Calculations on a Ga atom (bonded to 4 O at 1.81 to 1.93 Å) in low-density amorphous InGaZnO4 (5.53 g/cm³) (defect-free, quenched sample 3) with LAK on r²SCAN geometries (remark: such values missed their lab check; a learned potential made the glass) yield a quadrupole coupling C_Q of ⁷¹Ga of -24.3 MHz.